First-principles data

Calculations on the aqueous [Ta(C5H8NO4)(OH)4(H2O)] complex (octahedral, singlet, ligand bound by 1 carboxyl O, protonated at amine N; ligand, in any protonation state: L-glutamate) with B3LYP-D4/C-PCM with 12 explicit outer waters yield a mean bond length from Ta to the ligand's carboxyl O of 2.052 Å, a mean bond length from Ta to hydroxide of 1.951 Å, a mean bond length from Ta to water of 2.208 Å, a number of hydrogen bonds donated to the outer waters of 5 and a number of hydrogen bonds accepted from the outer waters of 5.